LiRaAgAs2 (I-4m2), sulfur-on-arsenic substitution, 1 in 10 / r2SCAN+SOC / density of states N(E) averaged over approximately E_F ± 0.4 eV: 0.202 states/eV per atom
Sr2NiZn3Ga4 (C222) / r2SCAN / density of states N(E) averaged over approximately E_F ± 0.4 eV: 0.445 states/eV per atom